Calculated properties

## monoclinic lithium copper tin oxide LiCuSnO4 (C2/m)
DFT (r2SCAN) results
heat of formation: -1.47 eV atom⁻¹